First-principles data

intermetallic Pt2CuIn (space group I4/mmm) by r2SCAN meta-GGA → phonon-limited basal-plane resistivity at room temperature 4.466 micro-ohm cm, c-axis electron-phonon resistivity at room temperature 2.661 micro-ohm cm, electron-phonon coupling strength λ 0.154, 300 K electron mean free path 30.64 nm
Mg3Lu (space group Fm-3m) by HSE06 hybrid DFT → average volume per atom 24.1 Å³ per atom